| Compound | Case | Functional | Remark | Oxygen-17 quadrupolar coupling C_Q [MHz] |
|---|---|---|---|---|
| low-density a-InGaZnO$_4$ model with ρ = 5.53 g·cm⁻³ | O atom (bonded to 1 Ga and 2 Zn; 2.60 Å from the defect) at interstitial H (charge +1; as a hydroxyl; nearest metals Zn at 2.6 Å, In at 2.7 Å, In at 2.8 Å, Ga at 3.2 Å and Ga at 3.2 Å) | HSE06 on r²SCAN geometries | such values missed their lab check; a learned potential made the glass; includes a lasting rearrangement of the glass | 4.79 |